* Bi<sub>5</sub>Sb<sub>3</sub>S<sub>12</sub> (No. 6): HSE06+D3 volumetric mass density 5.982 g/cm^3, mean nearest-neighbour distance 2.573 Å, lattice parameter a 11.12 Å, unit cell dimension b 3.913 Å, c-axis lattice parameter 11.46 Å, β angle of the conventional unit cell 90.35 degrees